Calculated properties

crystal  space group  theory  volume [Å³/atom]
tetragonal Ti₁₂ZnGa₃  P4/mmm, tetragonal  r2SCAN  16.2